| crystal | space group | system | functional | mean outward shift of the defect site's first shell of neighbours [Å] | largest shift of a host atom [Å] |
|---|---|---|---|---|---|
| Hf2GaSb3 | No. 115 | Vac_Sb× (9-fold site), 24-atom cell | GGA-PBEsol | 0.006 | 0.076 |
| InGaSSe | No. 164 | In_Ga×, 32-atom cell | PBE+D3(BJ) | 0.137 | 0.190 |
| Cu2GaAlO4 | No. 12 | Vac_O× (next to 3 Al and 1 Cu), under +2.4% of biaxial strain in the (10-10) plane, 32-atom cell | GGA-PBEsol | -0.076 | 0.347 |
| ZrTiO4 | P2/c | neutral O vacancy (next to 1 Ti and 2 Zr), 36-atom cell | GGA-PBEsol | 0.021 | 0.133 |